Compound & Symmetry & Theory & Longitudinal wave speed cL in a polycrystal [km/s] & Transverse acoustic velocity vT in polycrystalline form [km/s] & Debye temperature ΘD from the average sound velocity [K] \\
\hline
cubic ordered Hf0.25Zr0.75N & Pm-3m, no. 221 & PET-OMat-S (machine-learned potential) & 6.899 & 3.862 & 558.8 \\
L12-ordered AgCu3 & - & DFT-PBEsol & 4.736 & 2.292 & 328.4 \\
rhombohedral Zr3V3Au2 & R32, no. 155 & DFT-PBEsol & 4.936 & 2.570 & 332.3 \\
monoclinic CuGaSeS & Cc, no. 9 & DFT-PBEsol & 4.932 & 2.590 & 318.8 \\
cubic LaYPd2 & Fm-3m, no. 225 & PET-OMat-S (machine-learned potential) & 3.615 & 1.552 & 182.3 \\
orthorhombic ordered Cs0.5Rb1.5Te0.5Se0.5 & I212121, no. 24 & N12 & 2.368 & 1.251 & 113.5 \\
orthorhombic Zr2Ti2Pd3PtSi4 & Fmm2, no. 42 & DFT-PBEsol & 5.832 & 2.987 & 384.2 \\
cubic LiScNiPb & F-43m, no. 216 & MACE-MPA-0+D3(BJ) (machine-learned potential) & 4.838 & 2.848 & 376.1 \\